First-principles data

optB88-vdW gives ZrPdAuIn in F-43m a density of states N(E) averaged over approximately E_F ± 0.2 eV of 0.452 states/eV per atom, a Fermi velocity averaged over the Fermi surface of 5.776 10⁵ m/s, an isotropic shear modulus μ (Hill approximation) of 30.87 GPa, a VRH Young's modulus of 86.20 GPa, an elastic tensor component C11 of 152.2 GPa and an elastic tensor component C12 of 131.3 GPa.